* SrLaAgSe3 (C2/m), -0.75% biaxial strain in the (010) plane: HSEsol calculated band gap 1.67 eV
* Li6UO6 (hexalithium uranate) (No. 166), uniaxial strain ε = +3% along [1-100]: DD-RSH-CAM calculated band gap 6.54 eV